crystal & space group & system & method & remark & result \\
\hline
CrHfN & P4/nmm & Mn-on-Cr substitution, 1 in 8 & r2SCAN & doubtful & average nearest-neighbor distance at the doped site 2.084 angstrom \\
AgBC₄N₄ & P-43m & Cl-on-N substitution, 1 in 16 & HSE06 & - & average nearest-neighbor distance at the doped site 1.678 angstrom; volume change per atom 0.761 % \\
Al₂Ti₆O & Fm-3m & Mo-on-Ti substitution, 1 in 24 & r2SCAN & - & average nearest-neighbor distance at the doped site 2.216 angstrom; volume change per atom -0.307 % \\
RuCs₄O₄ & I4/m & Br-on-O substitution, 1 in 16 & r2SCAN & not the ground state & average nearest-neighbor distance at the doped site 3.362 angstrom; volume change per atom 9.179 % \\
ReCs₃O₄ & Imm2 & Se-on-O substitution (5-fold site), 1 in 16 & HSE06 & - & average nearest-neighbor distance at the doped site 2.502 angstrom; volume change per atom 4.279 % \\
SrBa₂SeO₆ & Fm-3m & S-on-O substitution, 1 in 24 & r2SCAN & - & average nearest-neighbor distance at the doped site 2.192 angstrom; volume change per atom 3.715 % \\
Rb7Au5O2 & Immm & F substituting for O, 1 in 4 & PBEsol & - & average nearest-neighbor distance at the doped site 2.092 angstrom \\
Nb₂BaO₆ & Pbam & Ge-on-O substitution (site 3 of 3), 8.33% Ge & r2SCAN & - & average nearest-neighbor distance at the doped site 1.942 angstrom; volume change per atom 6.416 % \\